Computed values

the In2Ag2Au7 (1 1 0) surface (C2/m) (film 6.2 angstroms in thickness) was studied in DFT-r2SCAN (remark: doubtful: the cells may differ in a second way, such as a distortion that only some of them made, so their differences needn't come from the stated change), where its surface energy equals 0.9 J/m2.
the GaCuMn (11-20) surface (P-6m2) (film 6.1 angstroms in thickness) was studied in DFT-r2SCAN (remark: doubtful: it includes the strain energy of another functional's geometry), where its surface energy equals 1.4 J/m2.
Within LDA (VWN), the FeCo (1 1 0) surface (Pm-3m) (film 9.9 angstroms in thickness) (remark: doubtful: it includes the strain energy of another functional's geometry) is found to have a surface energy of 2.8 J/m2.
the MnKTe2 (1 0 0) surface (I-4m2) (film 4.3 angstroms in thickness) was studied in TM (remark: doubtful: it includes the strain energy of another functional's geometry), where its surface energy equals 0.4 J/m2.